Calculated properties

Q: What does r2SCAN meta-GGA give for H_i diffusion in MoP (P-6m2, no. 187) (at the highest saddle for diffusion in three dimensions, H next to 1 P and 2 Mo)?
A: The d_min(H-P) is 1.48 Å, the d_min(H-Mo) is 1.78 Å, the distance between the H atom and the closest P site of the perfect lattice is 1.20 Å and the hydrogen hopping distance is 1.73 Å.